We ran r²SCAN on RhPt2Sn4 (space group R-3m) and found that its modulus of elasticity in shear is 43.6 GPa, its Young's modulus E is 117 GPa, its ν is 0.35, its density is 11 g/cm³, its inverse volume compressibility is 126 GPa and its Ranganathan–Ostoja-Starzewski anisotropy index is 0.47.
When YNi<sub>2</sub>Si (space group P6<sub>3</sub>/mmc, No. 194) is calculated with r²SCAN, the ΔH<sub>f</sub> is -0.71 eV/atom.
We ran r²SCAN on Cu<sub>3</sub>SiSe<sub>4</sub> (space group I-42m, No. 121) and found that its average Bader volume of Cu is 14.7 Å^3, its average Bader volume of Si is 9.7 Å^3 and its average Bader volume of Se is 27.6 Å^3.
When La<sub>2</sub>VZnN (space group P4/mmm, No. 123) is calculated with r²SCAN+SOC, the m<sub>orb</sub>(V) for M ∥ c is -0.042 μ_B and the V orbital magnetic moment (spin quantization axis along a) is -0.028 μ_B.
We ran r²SCAN+rVV10 on Hg<sub>3</sub>MnTe<sub>4</sub> (space group P-43m, No. 215) and found that its Weiss constant θ is -128 K.
When La<sub>4</sub>PtN<sub>2</sub> (space group Cmcm, No. 63) is calculated with r²SCAN, the average Bader volume of La is 23.2 Å^3, the average Bader volume of Pt is 33.4 Å^3 and the average Bader volume of N is 16.9 Å^3.
We ran r²SCAN+rVV10 on TlUOBr<sub>4</sub> (space group C2/m, No. 12) and found that its average Bader volume of Tl is 30.4 Å^3, its average Bader volume of U is 17.6 Å^3, its average Bader volume of O is 15.8 Å^3 and its average Bader volume of Br is 36.2 Å^3.
When Cu<sub>2</sub>GaAlO<sub>2</sub>(AsO<sub>4</sub>)<sub>2</sub> (space group P2<sub>1</sub>, No. 4) is calculated with r²SCAN, the energy above the convex hull is 0.0 meV atom⁻¹, the atomization energy per atom is 4.65 eV/atom and the density is 4.20 g/cm³.
When Ta<sub>14</sub>NbAl (space group Cmmm, No. 65) is calculated with r²SCAN, the spectral extent of optical hyperbolicity is 0.00 eV and the mean ε2 over 800–2500 nm (interband only, no Drude term) is 48.
When C<sub>12</sub>H<sub>8</sub>CdI<sub>2</sub>N<sub>4</sub>O (space group P2<sub>1</sub>, No. 4) is calculated with r²SCAN+rVV10, the C<sub>44</sub> is 8.4 GPa, the C<sub>55</sub> is 0.9 GPa, the C<sub>66</sub> is 3.7 GPa, the C<sub>15</sub> is 0.4 GPa, the C<sub>25</sub> is -0.1 GPa and the C<sub>35</sub> is -0.6 GPa.
We ran r²SCAN+rVV10 on C10H12Cl2N2Si (space group C2/c) and found that its calculated smallest direct gap is 3.64 eV.
When BaNd<sub>2</sub>Mo<sub>4</sub>O<sub>16</sub> (space group C2/c, No. 15) is calculated with r²SCAN, the Bader partial charge averaged over Ba sites is 1.73 e, the Bader partial charge averaged over Nd sites is 2.32 e, the Bader partial charge averaged over Mo sites is 2.74 e and the Bader partial charge averaged over O sites is -1.08 e.